PBEsol predicts that polar Pca2₁ Hf0.5Zr0.5O2 containing Cr on 12.5% of cation sites together with compensating O-site vacancies on 3.12% of O sites (mechanically free, single Hf14Zr14Cr4O62 SQS, monodomain, long axis as 1, polarization as 3, sign of P taken from the fluorite reference) (remark: not checked against measurements) has an elastic constant C44 of 78 GPa, an elastic constant C55 of 63 GPa and an elastic constant C66 of 107 GPa. transition-state theory on r2SCAN+rVV10 predicts that the reaction Ca-O + H2O → Ca-OH + H-O of one molecule with one Ca-O bond in amorphous CaMgSi2O6 (at one 2.27 Å bond picked as typical, with the attacked Ca bonded to 6 O, and the leaving O to 1 Si and 2 Ca at angles of 117° and 135° to the bond) (remark: not checked against measurements; a learned potential made the glass; other bonds change too; the search is unsure in glasses with a metal; includes the molecule's move from another atom, where it may react more easily; the attacked bond doesn't fully break; no tunnelling or back reaction) has a log10 of the rate constant in s⁻¹ (once the molecule is beside the bond, 400 °C) of -1.1 and a log10 of the rate constant in s⁻¹ (once the molecule is beside the bond, 900 °C) of 5.1. LDA predicts that CaTiO3 perovskite containing 1 calcium vacancy and 1 oxygen vacancy per 8 formula units (unstressed, most stable arrangement identified, Pm space group, pseudo-cubic notation with a ≤ b ≤ c) (remark: not checked against measurements; functionals give different space groups; includes local shifts around the defects) has a mean polar displacement of Ti along a of 0.029 Å, a mean polar displacement of Ti along b of 0.094 Å and a mean polar displacement of Ti along c of 0.000 Å. ωB97M-V//ωB97X-D3(BJ) predicts that gaseous Ta(CF3)F4 (name: tetrafluoro(trifluoromethyl)tantalum) (remark: not checked against measurements) has a vertical ionization energy of 12.08 eV, an adiabatic ionization energy of 9.88 eV, a vertical electron affinity of 0.82 eV, an adiabatic electron affinity of 1.85 eV and an anion vertical detachment energy of 3.16 eV. PBEsol on HSE06 geometries predicts that a vacancy of Zr in monoclinic ZrO2 in P21/c (charge -3, spin 1/2, about C1 symmetry, nucleus: Zr with 7 O at 2.06 to 2.28 Å, 4.08 Å from the atom with the most spin) (remark: this charge is never the stable one; the isotropic part is numerically unsure by about 3 MHz; the isotropic part lacks core polarization) has an isotropic ⁹¹Zr hyperfine coupling a of -10.0 MHz. r2SCAN+rVV10 gives the etch step (*Ge)(*GeH)2GeH + HBr(g) → (*Ge)(*GeH)GeHBr + *GeH2 (HBr breaking the Ge-Ge chain bond) on Ge(110) surface with each topmost Ge atom bonded to one H atom (computational cell spanning 1.36 nm² in the surface plane) a length of the new Ge-Br bond in the product of 2.35 Å and a length of the new Ge-H bond in the product of 1.52 Å. r2SCAN+rVV10 predicts that the reaction AsH3 → AsH2* + H* (opening one of the surface's Si-Si bonds) on Cl-passivated Si(100)-2×1 with each dimer atom bonded to one Cl (cell footprint 1.18 nm²) has a length of the new As-Si bond in the product of 2.39 Å and a length of the new H-Si bond in the product of 1.50 Å. LC-ωPBE-D3(BJ)/SMD//B3LYP-D4 predicts that the aqueous oxidation of the In-As bond of In(OH)2(H2O)-AsH2 (a cluster model of InAs) by HO2⁻ (3 further explicit waters, etchant at 1 mol/L, multistep oxidation) (remark: this method missed its lab check; the change with temperature is unreliable; the metal has fewer neighbors than in many solids, so may react far more easily than its film; the metal may hold too few waters; ωB97M-V's barriers on metals are below measured ones) has a log10 of the Eyring rate per bond in s⁻¹ (80 °C, 1 mol/L of etchant) of -6.2. RPBE ΔSCF on r2SCAN+rVV10 geometries predicts that a C atom (in CH3; bonded to 3 H, and to Al of the surface) of reacted GaMe3 (split into C2H6Ga (on Al) and CH3 (on Al)) on adsorbate-free Al (111) facet (adsorption density 0.91 nm⁻²) (remark: its lab check passed, but had no case like this; other products may be lower) has a core-level C 1s binding energy (from the Fermi level, calibrated to one measured line) of 283.12 eV. harmonic transition-state theory on optB88-vdW//rev-vdW-DF2 predicts that the reaction Ti(N(CH3)2)3(NH2)(Cp)* → Ti(N(CH3)2)2(NH2)(Cp)* + N(CH3)2* on N/Ti-terminated TiN(100) (remark: the same calculation in rev-vdW-DF2 missed its lab check on barriers) has a log10 of the forward rate constant in s⁻¹ (200 °C) of 10.2, a log10 of the forward rate constant in s⁻¹ (300 °C) of 11.1, a log10 of the forward rate constant in s⁻¹ (400 °C) of 11.8 and a log10 of the backward rate constant in s⁻¹ (300 °C, per site at unit coverages) of -2.0. r2SCAN+rVV10 gives m-phase ZrO2 (P21/c) containing calcium at 6.25% and tungsten at 6.25% of all cations (0 GPa, Zr28Ca2W2O64 quasirandom supercell, single configuration) a mean Bader charge of Ca of 1.58 e, a mean Bader charge of Zr of 2.68 e, a mean Bader charge of W of 3.14 e and a mean Bader charge of O of -1.32 e. rev-vdW-DF2 predicts that CH3CCHC on the (10-11) surface of ruthenium (remark: this method missed its lab check) has a formation energy (against CH4(g) and H2(g)) of 2.57 eV.